| crystal | symmetry | system | theory | remark | ΔE_sub [eV] |
|---|---|---|---|---|---|
| CdO | I4/mcm, tetragonal | Cl dopant on an O site (Cl_O), 1 in every 16 substituted | MACE-MPA-0 (machine-learned potential) | - | 1.1 |
| ordered ZnSnP0.5Sb1.5 | C2, monoclinic | In dopant on a Zn site (In_Zn), 1 in every 8 substituted | optB86b-vdW | doubtful: it includes the strain energy of another functional's geometry | 0.4 |
| ordered YNi2Ge1.5Si0.5 | P-4m2, tetragonal | Au dopant on a Ni site (Au_Ni) (site 2 of 3), 1 in every 16 substituted | HSE | doubtful: it includes the strain energy of another functional's geometry | 0.4 |
| CdSnPAs | I2_12_12_1, orthorhombic | Si dopant on an As site (Si_As), 1 in every 10 substituted | HSE | doubtful | 1.9 |
| SrTa4O11 | P6_322, hexagonal | vanadium dopant on a Ta site (site 2 of 2), 1 in every 8 substituted | mBEEF | doubtful: it includes the strain energy of another functional's geometry | 2.6 |
| AgCu2TiS4 | I-42m | P substituting for S, 1 in 16 | GGA-PBEsol | - | 1.0 |
| SrCl4 | P-1, triclinic | I dopant on a Cl site (I_Cl) (site 3 of 4), 1 in every 24 substituted | PET-OMat-S (machine-learned potential) | - | -0.1 |
| ZrRuI6 | P31m | Sc substituting for Zr, 1 in 6 | DFT-LDA | doubtful: it includes the strain energy of another functional's geometry | -0.4 |